Simulation summary

Compound & Symmetry & Functional & Shear modulus [GPa] & Young's modulus [GPa] & experiment \\
\hline
wurtzite InN & P63mc & r2SCAN+rVV10 & 56 & 148 & - \\
LaC9 & C2/m & r2SCAN+rVV10 & 97 & 225 & - \\
TlMg3In5Te12 & I-4 & r2SCAN+rVV10 & 14 & 36 & - \\
Zr$_{3}$MgLi$_{4}$N$_{6}$ & Cm & r²SCAN & 106 & 257 & - \\
Sr3PbSe3S & Pm-3m & r2SCAN+rVV10 & 30 & 75 & - \\
W$_{4}$TaC$_{5}$ & P6$_{3}$/mmc & r²SCAN & 231 & 578 & - \\
Hg$_{2}$Ba$_{2}$LiRbSe$_{2}$S$_{2}$F$_{2}$ & C2/m & r2SCAN+rVV10 & 20 & 51 & - \\
NaZr2(AsO4)3 & R-3c & r²SCAN & 41 & 106 & - \\
TiMn$_{2}$Te$_{4}$ & Pnma & r²SCAN & 25 & 62 & - \\
Ru$_{3}$Pa & Pm-3m & r²SCAN & 82 & 221 & - \\
Al$_{3}$Cu & P4/mmm & r²SCAN & 59 & 150 & - \\
KNb8O14 & C2/m & r²SCAN & 104 & 263 & - \\
LuCeLaPN$_{5}$ & Fmmm & r²SCAN & 109 & 272 & - \\
Nb9O & Im-3m & r²SCAN & 48 & 134 & - \\
BiPt$_{4}$Pd$_{4}$ & I4/mmm & r²SCAN & 46 & 127 & - \\
PtYPr & Pnma & GGA-PBEsol & 21 & 58 & - \\
MoAuN$_{2}$ & P6$_{3}$/mmc & GGA-PBEsol & 98 & 261 & - \\
NaBiTe2 & R-3m & r²SCAN & 18 & 45 & - \\
NaSbO$_{3}$·H$_{2}$O & C2/m & r2SCAN+rVV10 & 38 & 96 & - \\
zinc tetrafluoroberyllate & P3$_{1}$21 & r²SCAN & 6 & 17 & - \\
MgYLiN$_{2}$ & P3m1 & r²SCAN & 103 & 246 & - \\
Sn$_{4}$RhSc$_{4}$ & C2/m & r²SCAN & 34 & 91 & - \\
NiCa$_{3}$LiO$_{6}$ & R-3c & r²SCAN & 32 & 89 & - \\
Ge$_{2}$S$_{3}$ & P-31m & r²SCAN & 8 & 20 & Ge2S3 (amorphous): shear modulus 10.46 GPa (glass, listed for glass transition range) \\